EV93 predicts that sulfur substituting for chlorine in Rb2AuCl (space group R-3m) (1 out of 7) has a calculated widest gap in the density of states around E_F of 2.673 eV and a calculated HOMO-LUMO gap of 0.337 eV.